| Compound | Space group | Case | Method | Remark | Result |
|---|---|---|---|---|---|
| chlorine-terminated Ge(001)-2×1 surface | - | neutral S atom on Ge's site, periodic surface cell, 1.28 nm² | HSE06-D3(BJ)//r2SCAN+rVV10 | r2SCAN+rVV10 missed its lab check; includes a rearrangement of the surface | energy of the atom in the third layer between the dimer rows relative to the ninth layer -0.42 eV; energy of the atom in the third layer under a dimer row relative to the ninth layer -0.98 eV |
| SiC | P63mc | W on Si's site at the Si core of the Frank partial of vacancy type, 4H polytype, Burgers vector 1/4[0001], line along ⟨11-20⟩, fault plane (0001), lowest core structure found, one defect per 12.3 Å of line | dielectric-dependent r2SCAN hybrid on r2SCAN geometries | the same calculation in r2SCAN missed its lab check in Si | defect–dislocation interaction energy at EF = Eg/2 above the VBM, attraction counted as positive, charge 0 at the core and +1 in bulk 1.74 eV |
| Si₄O₅N₂ in the amorphous state | - | reaction Si-O + HCl → Si-Cl + H-O of one molecule with one Si-O bond, attack on Si bonded to 3 O and 1 N, cleaving one typical 1.62 Å bond to O that bridges 2 Si at 124° | rev-vdW-DF2 on r2SCAN+rVV10 geometries | the same calculation in r2SCAN+rVV10 missed its lab check on reaction energies; a learned potential made the glass; the attacked bond doesn't fully break | product-state energy with the free molecule plus empty glass as the zero of energy (negative = more stable) 1.49 eV |
| bilayer of GaSe-type GaInS2 (S-Ga-In-S from the bottom) on SnS2 with its upper layer shifted 5/6 of the cell's long diagonal from AbC CbbC stacking | - | labels start at the bottom plane, anions in upper case, common lattice imposed by strain, AbC AccA falls at 1/3 | r2SCAN+rVV10 | not checked against measurements | energy relative to AbC AccA stacking 47.80 meV per unit cell; interlayer spacing d (between the facing atomic planes) 3.507 angstrom; dipole potential step (upper vacuum relative to lower vacuum) -415.7 mV |
| ferroelectric orthorhombic hafnium oxide | - | Sc–Ta defect pair (ScHf–TaHf), charge +1, spin 1/2, about C1 symmetry, nucleus: Hf with 7 O at 2.01 to 2.24 Å, 2.24 Å from the atom with the most spin | PBEsol on HSE06 geometries | the electron may be partly the host's own | spin density integrated over the atom's Voronoi cell -0.009 electrons |
| the reaction CH* → C* + H* on Ni-terminated δ-Ni2Si(100) (axes b < a < c) precovered with 13.4 Si per nm² | - | 1.05 nm² cell | rev-vdW-DF2 | this method missed its lab check on clean surfaces' barriers; the surface itself rearranges | reverse barrier height, Eb,rev, from products at infinite separation on the surface 1.37 eV |
| regular bond between Hf and O near the interface of amorphous HfO₂ on monolayer WS₂ | - | 2.2 Å into the amorphous HfO2 from interface 1, total charge 0, reaction: Hf-O + HF → Hf-F + H-O | r2SCAN+rVV10 | one path at one site in one model; the start was held apart, and is no minimum; a doubtful saddle; no saddle lies above both ends; only H's modes are counted; not checked against measurements | zero-point energy of the transition state minus that of the reactant state, with hydrogen 0.000 eV; ZPE correction to the forward barrier (D) 0.000 eV; zero-point correction to the reverse barrier with hydrogen -0.073 eV; zero-point energy correction to the reverse barrier for deuterium -0.051 eV; ZPE correction to the reaction energy (H) 0.073 eV; reaction ZPE change, products minus reactants, with D 0.051 eV |
| gaseous Ru(CO)(PMe3) | - | name: carbonyl(trimethylphosphine)ruthenium | binary-encounter-Bethe (BEB) theory on G0W0 levels//ωB97X-D3(BJ) | not checked against measurements; a ground state's spin is unsure | total ionization cross section at an incident electron energy of 8 eV 1.14 Å²; total ionization cross section at an incident electron energy of 10 eV 2.79 Å²; total ionization cross section at an incident electron energy of 12 eV 4.42 Å²; total ionization cross section at an incident electron energy of 15 eV 7.32 Å²; total ionization cross section at an incident electron energy of 20 eV 12.9 Å²; total ionization cross section at an incident electron energy of 30 eV 20.2 Å² |
| amorphous InGaO_x (In/Ga = 2/1) | - | In atom (neighbours O at 2.09, 2.09, 2.28, 2.31 and 2.40 Å; H at 1.89 Å; nearest metal Ga at 2.99 Å; 1.89 Å from the defect) at interstitial H (charge -1; as H on metal; nearest metals In at 1.9 Å, In at 2.0 Å, In at 2.3 Å, Ga at 3.2 Å and In at 3.3 Å) | LAK ΔSCF on r2SCAN geometries | not checked against measurements; a learned potential made the glass; usually not the lowest form at this charge; without the cell's charged background, about 0.2 eV higher per unit of positive charge | indium 3d core-level binding energy minus its mean value in the film without defects 0.01 eV |
| low-cristobalite SiO₂ (101) facet terminated by single silanols at 4.9/nm² | - | O atom (in C10H10O3Y; bonded to O and C; one of 2 alike) of the adsorbed product of the step O-Y(C5H5)2* + O3 → O-Y(C5H5)(C5H5O3)* (earlier: YCp3 binds at O-H and loses Cp as CpH), surface coverage 0.61 nm⁻² | PBEsol ΔSCF on r2SCAN+rVV10 geometries | its lab check passed, but had no case like this; the product may have lower forms; less sure, as electrons probably drifted into a level that the hole pulls down | O 1s BE (vs. E_vac of the adsorbate-free surface, one-point calibration to experiment) 538.84 eV; ΔBE(O 1s) vs. the substrate peak 0.90 eV |
| GeS₂ in the amorphous state | - | one N2 molecule, energetically preferred site in one glass model, centered 3.79 Å from the nearest atom of the unperturbed network, closest approach N–S at 3.41 Å | r2SCAN+rVV10 | not checked against measurements; a learned potential made the glass | solution energy E_sol (gas-phase reference, negative = bound) -0.25 eV; solution-energy zero-point correction ΔE_ZPE 0.02 eV |
| AlH₂(N(CH₃)₂) adsorbed on Al/Ru-terminated RuAl(110) | - | - | rev-vdW-DF2 | - | shortest Al–Ru bond length between adsorbate and surface 2.46 angstrom; shortest adsorbate-surface Al-Al bond length 2.91 angstrom; shortest H–Ru bond length between adsorbate and surface 1.67 angstrom; Al–N bond length in the adsorbate 1.79 angstrom; C–N bond length in the adsorbate 1.45 angstrom; Al–H bond length in the adsorbate 1.98 angstrom |
| beta-silicon nitride | - | B–Si defect pair (BSi–SiN), charge +1, spin 1/2, on the N site with 3 Si at a mean 1.73 Å, about C1 symmetry, nucleus: Si with 4 N at 1.71 to 1.86 Å, 2.83 Å from the atom with the most spin | r2SCAN on HSE06 geometries | - | spin density integrated over the atom's Voronoi cell 0.008 electrons |
| ordered GeSe₀.₇₅S₀.₂₅ | P1̄, no. 2 | substitutional N on the Se site (NSe), ordered alloy, Wyckoff position 2i, coordinated by 3 Ge at an average distance of 2.56 Å | r2SCAN+rVV10 | - | unpaired-spin count for q = 0 1; unpaired-spin count for q = -1 0.0 |
| H adatom on Rh(211) at an initial EtCp coverage of 1.7 nm⁻² | - | cell cross-section 1.78 nm^2 | r2SCAN+rVV10//rev-vdW-DF2 | the same calculation in rev-vdW-DF2 missed its lab check on clean surfaces; the slab's lower magnetic state isn't used; the clean surface's cell may differ in width | adsorption energy relative to that on the clean surface (positive = destabilized) 0.06 eV |
| hydroxylated anatase TiO₂(001) slab with 4.7 terminally bound OH per nm² of surface | - | C atom (in C6H16N2Ti; bonded to 3 H and N; 2.3 Å above the adsorbate-free surface's top heavy atom) of the adsorbed product of the step O-H* + O-Ti(NEtMe)3* → (O)2Ti(NEtMe)2* + HNEtMe (earlier: Ti(NEtMe)4 binds at O-H and loses NEtMe as HNEtMe), surface coverage 0.78 nm⁻² | HSE06 ΔSCF on r2SCAN+rVV10 geometries | its lab check passed, but had no case like this; the real surface's full reconstruction is left out; the product may have lower forms | C 1s BE (vs. E_vac of the adsorbate-free surface, one-point calibration to experiment) 291.07 eV |
| InAlP₂ (P-4m2) with a substitutional Si concentration of 3.4×10²⁰/cm³ (3.12% of Al lattice sites) | - | ordered-alloy model without spin-orbit coupling, periodic arrangement of neutral dopant atoms, undoped bulk r2SCAN cell dimensions | r2SCAN meta-GGA | the same calculation in HSE06 missed its lab check | calculated dopant-induced band-gap change ΔEg between host-derived band edges -0.027 eV |
| oxygen interstitial defect in amorphous In-Ga-Zn oxide of metal composition In:Ga:Zn = 1:2:1 | - | at a site where it rests at charge 0 as a peroxide ion, with O bonded to Ga at 1.91 Å, Zn at 1.94 Å, and O bonded to Ga at 1.87 Å, Fermi level at the conduction band minimum, against ½O2 | r2SCAN meta-GGA | a learned potential made the glass; not checked against measurements, and a related check on crystals missed; one site in one model; includes a lasting rearrangement of the glass | charged-state formation energy (q = -2) -1.16 eV |
| GaN(0001), with OH on three in four of the top Ga atoms and H2O on the rest | - | C atom (in C2H6Al; bonded to 3 H and Al; one of 2 alike) of the adsorbed product of the step O-H* + AlMe3 → O-AlMe2* + CH4, coverage 0.95 per nm² | r2SCAN ΔSCF on r2SCAN+rVV10 geometries | not checked against measurements; the slab has an unscreened polarization field; the surface is metastable, as it has a lower form; the product may have lower forms | C 1s BE shift from the vapor-phase AlMe3 value for C with bonds to 3 H and Al -1.56 eV; initial-state C 1s binding-energy shift vs. C bound to 3 H and Al in gas-phase trimethylaluminum -0.51 eV; ΔBE_final(C 1s) vs. gas-phase AlMe3, C with 3 H and Al neighbours -1.05 eV |
| gaseous NbBr4 | - | name: niobium tetrabromide | binary-encounter-Bethe (BEB) theory on G0W0 levels//ωB97X-D3(BJ) | not checked against measurements | total ionization cross section at an incident electron energy of 8 eV 0.0157 Å²; total ionization cross section at an incident electron energy of 10 eV 0.217 Å²; total ionization cross section at an incident electron energy of 12 eV 0.993 Å²; total ionization cross section at an incident electron energy of 15 eV 4.93 Å²; total ionization cross section at an incident electron energy of 20 eV 10.6 Å²; total ionization cross section at an incident electron energy of 30 eV 17.2 Å² |
| fluorinated monoclinic ZrO2(-111), with 18.0 F per nm² | - | ligand transfer F* + AlCl(CH3)2 → Cl* + AlF(CH3)2, which hands Cl to a top Zr atom (originally bonded to 5 F and 3 O; already with 2 Cl in place of as many F), 1.33 nm² cell | HSE06-D3(BJ)//r2SCAN+rVV10 | not checked against measurements; the ligand ends on another atom; the starting surface has a lower form; the surface is metastable, as it has a lower form | ΔE_rxn (separated reactants → separated products) 0.02 eV; E_des of the gaseous product 1.08 eV |
| amorphous InZnO_x (In/Zn = 1/2) | - | In atom (bonded to 4 O at 2.05 to 2.23 Å), melt-quench model no. 5, without defects | r2SCAN with semicore states | such values missed their lab check, which had only other elements; a learned potential made the glass | ¹¹⁵In quadrupolar coupling constant C_Q 270 MHz |
| ordered Ga₀.₅Al₀.₅Sb | P4̄m2, no. 115 | substitutional Cd on the Al site (CdAl), atomically ordered alloy | HSE06 hybrid DFT | not checked against measurements | upper limit of the stable charge-state range 0.00 e; lowest stable defect charge state -1 e |
| zinc orthostannate (Zn₂SnO₄) | P4₁22, no. 91 | N at an interstitial site (Nᵢ) | r2SCAN with HSE06 band edges | a lower state may be missing; the host's gap may be too narrow | (2+/1+) level relative to the valence band maximum 1.29 eV; (2+/1+) level's depth below the conduction band minimum 1.98 eV; (1+/0) level relative to the valence band maximum 2.22 eV; (1+/0) level's depth below the conduction band minimum 1.05 eV |
| Ta₂AlC | P6₃/mmc, no. 194 | Fe at an interstitial site (Feᵢ) | optB86b-vdW on r2SCAN geometries | not checked against measurements | E_sol(Fe) vs. bulk Fe 1.51 eV |
| amorphous InZnO_x (In/Zn = 1/3) | - | Zn atom (bonded to 4 O; 3.93 Å from the defect) at an O vacancy with one H 4.1 Å away (charge -1; as H on metal; the missing O was bonded to 1 In and 3 Zn; the metals nearest to the vacant site are In at 1.4 Å, Zn at 1.8 Å, Zn at 2.1 Å, Zn at 2.7 Å and Zn at 3.3 Å) | r2SCAN meta-GGA | such values missed their lab check; a learned potential made the glass; it may ionize in a larger cell; metals trap two of the electrons, and in HSE06 such forms are almost never as stable as charge +1 | nuclear quadrupole coupling constant C_Q of ⁶⁷Zn 16.0 MHz; asymmetry ηQ of the quadrupole coupling tensor 0.46 |
| clean MgO(100) | - | ordered monolayer of the phosphonic acid C6H7O3P (R-PO(OH)2 → RPO3H* + H*, R = phenyl, H* on a surface anion), molecules packed at 3.25 per nm², 2 to a cell | rev-vdW-DF2 | this kind of calculation missed its lab check | film thickness from the topmost atom of the uncoated substrate to the topmost atom of the monolayer, ignoring hydrogen 6.5 angstrom |
| rutile GeO2 (P42/mnm) with Ti on 2.08% of the Ge sites (7.5×10²⁰ cm⁻³) | - | periodic array of neutral dopants, at the undoped r2SCAN lattice, no spin-orbit coupling | LAK on r2SCAN geometries | not checked against measurements | conduction band edge shift ΔEc on doping (lowest split level) 0.030 eV; CB-edge spectral weight in the lowest split level 8 %; doping-induced energy shift of the second level from the bottom of the split CB edge manifold 0.099 eV; spectral weight of the second-lowest level of the split conduction band edge 89 % |
| Si dangling bond backed by Si_2O, with added OH, in the interface region of HfSiO₄ on a Si(001) substrate | - | depth 0.6 Å in the Si, lower (001) face against HfSiO₄, interface 2 | HSE06 hybrid DFT | one site in one model; the site was built around H, so may be tight; a lower structure may be missing; not checked against measurements | binding energy (positive if bound) relative to a free OH radical, charge 0 before and after 4.85 eV; binding energy of OH (positive for bound) referenced to the free OH radical, EF at the valence-band maximum of Si 4.48 eV; binding energy of OH relative to the free radical (positive = bound), Fermi energy at the Si gap centre 4.85 eV; energy to remove the bound OH as a free radical, with EF at the CBM of Si 4.85 eV |
| amorphous InGaZnO_x (In/Ga/Zn molar ratio 10/1/1) | - | Ga atom (neighbours O at 1.85, 1.85, 2.03 and 2.12 Å; H at 1.66 Å; nearest metal In at 3.04 Å; 1.66 Å from the defect) at an O vacancy holding two H (charge +2; as one H on metal and a hydroxyl; the missing O was bonded to 3 In and 1 Ga; nearest metals Ga at 1.8 Å, In at 2.2 Å, In at 2.5 Å, In at 2.8 Å and In at 3.6 Å) | HSE06 ΔSCF on r2SCAN geometries | not checked against measurements; a learned potential made the glass; includes a lasting rearrangement of the glass; without the cell's charged background, about 0.2 eV higher per unit of positive charge | gallium 2p core-level binding energy minus its mean value in the film without defects 0.09 eV |
| the gas-phase dissociative ionization e⁻ + ScCl2(NEtMe) → ScCl2⁺ + NEtMe + 2 e⁻ | - | - | CCSD(T)//ωB97X-D3(BJ) | not checked against measurements | thermochemical onset at 0 K 11.22 eV |
| 2H-MoTe₂:S (P63/mmc, [S] = 2.6×10²⁰ cm⁻³, 1% of Te sites) | - | bulk layered material, ordered neutral dopants, lattice constants fixed at pristine r2SCAN+rVV10 values, SOC neglected | r2SCAN on r2SCAN+rVV10 geometries | the same calculation in HSE06 missed its lab check | calculated dopant-induced band-gap change ΔEg between host-derived band edges -0.002 eV |